Si4Ge3Sn (Amm2)
functional: r²SCAN
lattice constant a: 4.002 Å
lattice constant b: 8.033 Å
lattice constant c: 11.34 Å

tetragonal FeNi₂ (I4/mmm)
functional: PBEsol
volume: 10.6 Å³ per atom

orthorhombic CaY₂Au₂CuIn₃ (Amm2)
functional: r²SCAN
volume: 22.2 Å³ per atom

monoclinic Ge₂TeSeS₅ (Cm)
functional: r2SCAN+rVV10
mean distance from Se to its 3 nearest neighbours: 2.542 Å
mean distance from S to its 3 nearest neighbours: 2.520 Å

monoclinic In₈Sn₃ (1 1 0) surface (C2/m), t_film = 13.0 Å
functional: PBEsol
work function: 3.98 eV

orthorhombic EuBrI (Pnma), Br-site S (S_{Br}), 1 out of 8
functional: PET-OMat-S (machine-learned potential)
substitution energy: 0.55 eV

monoclinic Ta₃W₃Mo (Cm), neutral Ta monovacancy (V_{Ta}) (site 3 of 3), 28-site supercell
functional: vdW-DF-cx
density of states within about 0.4 eV of the Fermi level: 0.718 states/eV per atom

rhombohedral Ti₂Al₂Hf₂C₅ (R3̄m)
functional: r²SCAN
lattice constant a: 3.337 Å
lattice constant c: 41.46 Å

monoclinic In₆P₃AsSb₂ (Pm), neutral P monovacancy (V_{P}) (site 3 of 3), 24-site supercell
functional: HSE06
calculated gap between filled and empty levels: 0.000 eV

hexagonal Ag₂PdSn (112̄0) surface (P6̄m2), t_film = 9.0 Å
functional: HLE17
calculated band gap: 0.00 eV

monoclinic Pd₄Cu₃In₂ (0 1 0) surface (C2/m), t_film = 6.0 Å
functional: optB88-vdW
remark: doubtful: it includes the strain energy of another functional's geometry
surface energy: 1.44 J/m²

tetragonal Ta₃Te₂ (I4/mmm), two-dimensional structure, layer count 1
functional: rVV10
density of states within about 0.2 eV of the Fermi level: 0.476 states/eV per atom

CdHg6Te7 (Cm), Se substituting for Te (site 6 of 7), 1 in 21
functional: HSE06
substitution energy: 0.02 eV

CdSe (cadmium selenide), film with its surfaces parallel to the (101̄0) planes, roughly 11 Å in thickness, outermost Se sites occupied by S
functional: PBEsol
electron affinity: 4.63 eV

trigonal SrRu₂O₆ (P3̄1m), Ru-site Ir (Ir_{Ru}), 1 out of 6
functional: TPSS
net spin moment of the cell: 1.024 μB
largest spin moment on one atom: 0.307 μB

orthorhombic Sc₆Rh₅Ge (Immm), neutral Rh monovacancy (V_{Rh}) (site 1 of 3), 24-site supercell
functional: HSE06
density of states within about 0.4 eV of the Fermi level: 0.377 states/eV per atom